Calculated properties

At the r2SCAN+rVV10 level, cerium-doped HfO₂, monoclinic P21/c polymorph, 6.25% cation-site doping (on a (001) polar-phase template at 0% epitaxial strain, in its own energetically favored orientation, one Hf₃₀Ce₂O₆₄ quasirandom configuration) shows a ρ of 10.012 g/cc and an effective polar phonon frequency of 339 cm⁻¹. At the rev-vdW-DF2 level, one Mg atom on free-standing monolayer 1H-NbS2 with one S vacancy in the upper face (where it lands from above) shows an atoms-in-molecules (AIM) charge on Mg of 1.23 e, a Hirshfeld atomic spin moment, Mg of 0.00 μB, a net spin moment of 0 μB, a d_min(Mg–S) of 2.52 Å and a d_min(Mg–Nb) of 2.94 Å. According to rev-vdW-DF2, C₂H₂(ads) on clean Cu(111) (coverage 1.14 × 10¹⁴ cm⁻², molecular state) has a shortest bond length between an C atom of the adsorbate and an Cu atom of the surface of 2.03 Å. According to a collision-limit estimate on ωB97M(2)//PBE0-D3(BJ) with Lindemann falloff, the gas-phase reaction WO2 → WO + O (remark: not checked against measurements; spin-orbit coupling is treated only roughly; a ground state's spin is unsure) has an upper bound on the rate constant as log10(k/s⁻¹), 300 °C, 100 Pa N₂ of -50.6. At the CCSD(T)//PBE0-D3(BJ) level, the gas-phase reaction Hdmap → CH3N(CH2)CH3 + CH3CHOH (Hdmap: 1-dimethylamino-2-propanol) (remark: not checked against measurements) shows an enthalpy change for the reaction at 298 K of 337.3 kJ/mol. At the HSE06 (relaxed in HSE06) level, an O vacancy with two H inside, in amorphous InGaZnO (cation ratio In:Ga:Zn = 4:1:1) (site mean) (remark: a learned potential made the glass; not checked against measurements; the RPA puts such levels lower in energy) shows a (2+/0) transition level below the conduction band of -0.87 eV and a +2/0 defect level depth below the conduction band edge (positive = below EC), after any hop to a lower-energy site in each charge state of -0.83 eV. According to PBE0-D3(BJ)//ωB97X-D3(BJ), the gas-phase dissociation TaCl3Br → TaCl3 + Br (remark: not checked against measurements; a ground state's spin is unsure) has a bond dissociation energy D_0 of 3.77 eV. According to B3LYP-D4/C-PCM, the first intermediate in the aqueous cleavage of the Si-O bond of SiF3-OSi(CH3)3 (a cluster model of a silylated oxide or low-k film) by F⁻ (3 further explicit waters, etchant at 1 mol/L, associative path; at this point: adduct) has a Si-O bond distance (bond to the leaving group) of 1.642 Å.